[rev-vdW-DF2] LiSbO2 (space group P4mm, #99), 2D sheet, 2-layer: VBM depth below vacuum = 4.87 eV
[HSE06 hybrid DFT] AlGaSb2(11-20) surface (space group R3m, #160), 4.4-Å-thick slab: VBM depth below vacuum = 5.41 eV
[PBE+D3(BJ)] CaH2O2 (space group P-3m1, #164), 2D sheet, 2-layer: VBM depth below vacuum = 4.84 eV
[PBEsol+D3] Ga2PAs(100) surface (space group C2/m, #12), 13.1-Å-thick slab: VBM depth below vacuum = 4.55 eV
[DFT (PBE)] TiK2F6(10-10) surface (space group P-3m1, #164), 15.1-Å-thick slab: VBM depth below vacuum = 7.39 eV
[DFT (PBE)] Hg5S2Se2Te(100) surface (space group Imm2, #44), 8.7-Å-thick slab: VBM depth below vacuum = 5.10 eV
[DFT (PBEsol)] SnSiO4 (space group Cmmm), (010) surface, 6.5 Å film: VBM depth below vacuum = 7.51 eV
[HSE06@PBE] Ga2TeS, 2D sheet (remark: doubtful): VBM depth below vacuum = 5.89 eV
[HSE06 hybrid DFT] HgCdSe2(11-20) surface (space group P3m1, #156), 8.7-Å-thick slab: VBM depth below vacuum = 6.17 eV
[r2SCAN meta-GGA] Al4GaSb5(11-20) surface (space group R3m, #160), 6.5-Å-thick slab: VBM depth below vacuum = 5.09 eV
[DFT (PBEsol)] ZnMgTe2(11-20) surface (space group P3m1, #156), 4.4-Å-thick slab: VBM depth below vacuum = 5.84 eV
[r2SCAN+D4] GaIn2Sb2As(100) surface (space group Imm2, #44), 8.8-Å-thick slab: VBM depth below vacuum = 4.81 eV
[optB88-vdW] SnPtSe4 (space group P2/m), sheet, 2 layers: VBM depth below vacuum = 5.71 eV
[DFT (PBE)] ZrHfO4(010) surface (space group P2_1/m, #11), 3.6-Å-thick slab: VBM depth below vacuum = 6.19 eV
[DFT (PBEsol)] TaAlO4(010) surface (space group Pbcn, #60), 5.6-Å-thick slab: VBM depth below vacuum = 7.54 eV
[r2SCAN+D3(BJ)] Ge2CO2 (space group I-4m2, #119), 2D sheet, 5-layer: VBM depth below vacuum = 7.87 eV